Within r²SCAN+rVV10, C₂₀H₂₀CoN₂O₈ [No. 2] is found to have a rate of change of the band gap with pressure of -34.2 meV/GPa, a computed dE_g/d ln V of 0.70 eV, a computed direct band gap deformation potential ∂Eg,dir/∂ln V of 0.66 eV, a d ln M/d ln V of -0.05 and a bulk modulus of 20.5 GPa.
Within r²SCAN+rVV10, C₆H₈BrNO [No. 14] is found to have a number of electrons in occupied 2p states per C atom of 2.8, a DOS-weighted average of E − E_VBM over occupied C 2p states of -4.81 eV, a number of electrons in occupied 1s states per H atom of 0.6, a DOS-weighted average of E − E_VBM over occupied H 1s states of -6.62 eV, a number of electrons in occupied 2p states per O atom of 4.7 and a DOS-weighted average of E − E_VBM over occupied O 2p states of -5.12 eV.